First-principles data

compound & symmetry & system & theory & remark & E$_{f}$ [eV atom⁻¹] \\
\hline
CuScO$_{2}$ & P4/mmm & - & PBE & - & -1.78 \\
Mg$_{2}$CaSn$_{2}$S$_{5}$ & I4/mmm & - & SevenNet-0 (machine-learned potential) & - & -1.09 \\
Al6TeO12 & R-3 & - & PBEsol & - & -2.62 \\
InSbNP & P3m1 & - & WC & doubtful: it includes the strain energy of another functional's geometry & 0.27 \\
Pb$_{2}$ZrSnO$_{6}$ & Pmm2 & - & PBE & - & -1.91 \\
ordered GaP$_{0.5}$As$_{0.5}$ & Cm & - & PBE+D4 & doubtful: it includes the strain energy of another functional's geometry & -0.37 \\
Pb$_{2}$ZrTiO$_{6}$ & Imm2 & - & rSCAN & doubtful: it includes the strain energy of another functional's geometry & -2.62 \\
CdAg$_{2}$Sn & Fm-3m & - & PET-MAD-S 1.6 (machine-learned potential) & - & 0.08 \\
NbWVS$_{6}$ & - & sheet & r²SCAN & doubtful: it includes the strain energy of another functional's geometry & -1.02 \\
ordered In$_{0.5}$Al$_{0.5}$Sb & R-3m & - & r²SCAN+D4 & doubtful: it includes the strain energy of another functional's geometry & 0.00 \\
ordered Sn$_{0.25}$Si$_{0.75}$O$_{2}$ & C2/m & - & LDA & doubtful: it includes the strain energy of another functional's geometry & -2.79 \\
AlGaO$_{3}$ & Cm & - & SevenNet-0 (machine-learned potential) & - & -2.42 \\